Task: estimate the r2SCAN+rVV10+SOC result for YZnPb (P6₃/mmc).
Answer: average DOS within approximately ±0.4 eV of the Fermi level 0.170 states/eV per atom

Task: estimate the SCAN+rVV10 result for CaMg₂MnSe₄ (Fmmm).
Answer: highest spin moment of any atom 4.404 μB

Q: What does WC give for Cu₂RhAl₃ (P4/mmm) (constrained to the Ru₂RhAl₃ lattice)?
A: The calculated band gap E_g is 0.00 eV.

Task: estimate the LAK result for ordered Mg₀.₈Hg₀.₂S₀.₄Te₀.₆ (Cm).
Answer: m_h* (harmonic average over directions) 0.629 m0